Calculated properties

AK13 gives a neutral Cu interstitial defect in gallium aluminum antimonide GaAl₄Sb₅ (I4̄) (30-atom supercell) a calculated largest eigenvalue gap in the neighborhood of the Fermi level of 0.805 eV and a calculated E_LUMO − E_HOMO of 0.188 eV. Experiment gives Al0.8Ga0.2Sb (alloy, F-43m) a band gap of 1.49 eV (300 K, cast ingot, p-type 8.6e17 to 2.8e18 cm-3, optical).
PBEsol gives an Au-on-Ni substitution (next to 3 Sb) in La₂Ni₂SbP (P6̄m2) (1 of 8 replaced) an energy of substitution of 0.23 eV.